According to PBEsol, a neutral Sb vacancy defect (5-fold site) in Sr₂CaPd₄Sb₃ (space group P-4m2) (supercell size: 30 atoms, reference: pure elements) has a formation enthalpy of 2.55 eV.
At the HSE06 level, neutral interstitial H in Y₄RuIr₂ (space group R-3m) (supercell size: 28 atoms, reference: pure elements) (remark: doubtful: it includes the strain energy of another functional's geometry) shows a formation enthalpy of -0.84 eV.
At the PBEsol level, a neutral Sc vacancy defect (next to 11 Sc and 1 Ta) in Sc₈Ta (space group I4/mmm) (in the tantalum-rich limit, using a cell of 27 atoms) shows a formation enthalpy of 1.82 eV.
At the LDA level, a neutral native N interstitial in In₃GaAl₃N₇ (space group Cm) (supercell size: 42 atoms, reference: pure elements) (remark: doubtful: it includes the strain energy of another functional's geometry) shows a formation enthalpy of 2.98 eV.
According to r2SCAN, neutral antisite Co on the Si sublattice (site 2 of 3) in Ca₂CoPt₃Si₄ (space group P-4m2) (supercell size: 30 atoms, reference: pure elements) has a formation enthalpy of 1.30 eV.
According to HSE06, a neutral Zr-on-Al antisite in Zr4GaAl (space group P4/mcc) (24-atom cell, from the pure elements) (remark: doubtful: it includes the strain energy of another functional's geometry) has a formation enthalpy of 1.79 eV.
At the LDA level, a neutral O vacancy defect (site 6 of 6) in MgCd₃Zn₂O₆ (space group Cm) (supercell size: 24 atoms, reference: pure elements) (remark: doubtful: it includes the strain energy of another functional's geometry) shows a formation enthalpy of 4.11 eV.
According to PBEsol, a neutral P vacancy defect (site 6 of 6) in In₈P₆AsSb (space group Pm) (supercell size: 32 atoms, reference: pure elements) has a formation enthalpy of 2.16 eV.
At the HSE06 level, neutral antisite Au on the Al sublattice in Mg₂ScAu₄Al (space group R-3m) (supercell size: 32 atoms, reference: pure elements) (remark: doubtful: it includes the strain energy of another functional's geometry) shows a formation enthalpy of 0.44 eV.
According to LDA, a neutral Cu interstitial in SnAl2O4 (space group Ama2) (42-atom cell, from the pure elements) (remark: doubtful: it includes the strain energy of another functional's geometry) has a formation enthalpy of 2.86 eV.
At the HSE06 level, a neutral Se vacancy defect (site 6 of 6) in a sheet of Hf₃ZrS₂Se₆ (supercell size: 36 atoms, reference: pure elements) (remark: doubtful: it includes the strain energy of another functional's geometry) shows a formation enthalpy of 3.60 eV.
According to PBEsol, a neutral O interstitial in Ga3AlP2As2 (space group Amm2) (32-atom cell, from the pure elements) has a formation enthalpy of -1.97 eV.
According to PBEsol, a neutral Se vacancy in MnNiSe2O8 (space group P-3m1) (36-atom cell, from the pure elements) (remark: not the ground state; doubtful) has a formation enthalpy of 5.77 eV.
At the SevenNet-l3i5 (machine-learned potential) level, a neutral K vacancy in CsKCdSn (space group Amm2) (32-atom cell, from the pure elements) shows a formation enthalpy of 0.62 eV.
At the r2SCAN+rVV10 level, a neutral Fe-on-Zn antisite in La2FeZnO6 (space group R-3) (40-atom cell, from the pure elements) shows a formation enthalpy of -0.67 eV.
According to PET-MAD-S 1.6 (machine-learned potential), a neutral Cu vacancy defect in Ti₆MoCu (space group I4/mmm) (supercell size: 32 atoms, reference: pure elements) has a formation enthalpy of 1.77 eV.